Simulation summary

Within PBE+D3, a film with its surfaces parallel to the (001) planes of potassium iodide (about 10 Å thick) is found to have an electron affinity of 1.7 eV. A (110) slab of AgS₃Ta [Cmcm, No. 63] (13.0 Å film) was studied in r2SCAN meta-GGA, where its surface energy equals 0.9 J/m2. Within DFT (PBE), L12 Fe₃Pt [Pm-3m, No. 221] is found to have a density of states within about 0.2 eV of the Fermi level of 1.145 states/eV per atom, a mean Fermi velocity of 3.175 10⁵ m/s, a spin polarisation near the Fermi level of -37.02 % and a largest spin moment on one atom of 2.582 μB. As measured, Fe3Pt (Pm-3m) has an ordered moment of 2.7 μB (ordered fcc, for Fe). Within PET-OMAD-S (machine-learned potential), a (111) slab of cubic cadmium fluoride (12.5 Å film) is found to have a surface energy of 0.4 J/m2. Within DFT (PBE), Mg₄P₄PbSn [I-42m, No. 121] is found to have an energy of formation of -0.2 eV/atom. Within DFT (PBE), L10 CuNi [P4/mmm, No. 123] (remark: doubtful) is found to have a density of states within about 0.2 eV of the Fermi level of 1.134 states/eV per atom. A neutral indium self-interstitial in Al₄As₆GaIn [P2, No. 3] (24-atom cell, from the pure elements) was studied in PET-OMat-S (machine-learned potential), where its defect formation energy equals 2.7 eV. Au₂BiPSr₂ [Amm2, No. 38] was studied in PET-OMat-S (machine-learned potential), where its volume equals 27 Å³/atom. A (11-20) slab of NiAs-type nickel(II) telluride [P6₃/mmc, No. 194] (4.0 Å film) was studied in DFT (PBEsol), where its mean distance to the nearest neighbour equals 2.483 Å, its distance between the film's outermost nuclei equals 2.475 Å and its shortest distance between two atoms equals 2.483 Å. Within rev-vdW-DF2, a 2D form of lead bromide [P6₃mc, No. 186] (2 layers) is found to have an electron affinity of 4.5 eV. A neutral magnesium-site vacancy (site 2 of 2) in CaH₈Mg₃ [Immm, No. 71] (24-atom cell) was studied in DFT (PBEsol), where its calculated widest gap near the Fermi level equals 1.698 eV and its calculated gap between filled and empty levels equals 1.698 eV. CdMg₂O₆Zn₃ [P3m1, No. 156] was studied in MACE-MPA-0 (machine-learned potential), where its bulk modulus equals 157 GPa. Within DFT (PBE), Co substituting for Mn in L12 MnNi3 [Pm-3m] (1 in 8) is found to have a lattice constant a of 3.565 Å, a mean distance from the doped site to its 12 nearest neighbours of 2.491 Å and a change in volume per atom of -0.040 %. A (11-20) slab of C₂InSbTi₄ [P-6m2, No. 187] (6.4 Å film) was studied in DFT (PBE), where its density of states within about 0.2 eV of the Fermi level equals 0.624 states/eV per atom. Within DFT (PBE), a neutral H interstitial in MgC4H4O4 [C2] (26-atom cell) is found to have a calculated widest gap near the Fermi level of 3.658 eV and a calculated gap between filled and empty levels of 0.957 eV. Within DFT (PBE), a (11-20) slab of sodium lutetium sulfide [R-3m, No. 166] (3.9 Å film) is found to have an ionization energy of 5.5 eV. A (100) slab of lanthanum orthoantimonate [Pbcn, No. 60] (8.1 Å film) was studied in PBE+D3, where its ionization energy equals 6.4 eV. A (11-20) slab of SeSn₂Te [R-3m, No. 166] (8.7 Å film) was studied in HSE06@PBE, where its electron affinity equals 3.7 eV. Within r2SCAN+D3(BJ), 1T-titanium ditelluride [P-3m1, No. 164] is found to have an energy of formation of -0.8 eV/atom. Experiment gives it a formation enthalpy of -50.9 kcal/mol. A 2D form of tin disulfide was studied in PBE+D3(BJ), where its ionization energy equals 7.0 eV. A neutral oxygen self-interstitial in NbO₆Pb₂Ti [P4/mmm, No. 123] (30-atom cell) was studied in DFT (PBEsol) (remark: doubtful: the average over energy may be far from the value at the Fermi level itself, and can even change the other way), where its density of states within about 0.4 eV of the Fermi level equals 0.118 states/eV per atom. Ge₄S₂SeTe [Cm, No. 8] was studied in PET-OMat-S (machine-learned potential) (remark: doubtful: it relaxed to a cell whose proportions differ from the given one's by over 8%; without LO-TO splitting), where its top optical phonon equals 248 cm-1. Within AM05, manganese incorporated on the cadmium sublattice in CdMgS₂ [P3m1, No. 156] (1 in 9) is found to have a net spin moment of the cell of 5 μB and a largest spin moment on one atom of 4.506 μB. A (010) slab of GeMgO₆Sc₂ [P2₁/c, No. 14] (5.3 Å film) was studied in r2SCAN meta-GGA, where its calculated band gap equals 3.9 eV.